Calculated properties

crystal & space group & system & theory & strain energy per atom [meV atom⁻¹] & uniaxial stress σ (positive in tension) [GPa] \\
\hline
MgScAlTe4 & I-4 & +1% uniaxial strain along [110] & r2SCAN meta-GGA & 0.381 & 0.360 \\